First-principles data

At the transition-state theory on rev-vdW-DF2//r²SCAN+rVV10 level, the reaction 2 PC6H6O3* → PC6H6O2* + PC6H5O3* + HO* at a full inhibitor layer of phenylphosphonic acid (bound by PhPO3H2 → PC6H6O3* + ½ H2; 4.7 per nm²) on bare Cu(111) (1.48 nm² cell) (remark: r2SCAN+rVV10 missed its lab check on layers' densities and losses; other bonds change too; the products may lie far above their lowest places; with estimated vibrations) shows a log10 of the backward rate constant (s⁻¹) at 250 °C of 9.9.